{"formula": "elementary step Mo(CH2CHCHCH2)3* → Mo(CH2CHCHCH2)2(CH2CHCCH2)* + H* on CO-covered Mo(110) with 9.1 preadsorbed CO per nm²", "case": "1.75 nm² cell", "xc": "RPBE//rev-vdW-DF2", "remark": "the program warned about an electronic state; includes a transfer of charge that depends on the cell, and is probably overstated", "intrinsic activation energy of the surface step, from the adsorbed reactant [eV]": 3.90}
{"formula": "the reaction SiIOH* → OH* + SiI* on Si-terminated tetragonal MoSi2(112)", "xc": "rev-vdW-DF2", "remark": "this method missed its lab check", "intrinsic activation energy of the surface step, from the adsorbed reactant [eV]": 0.37}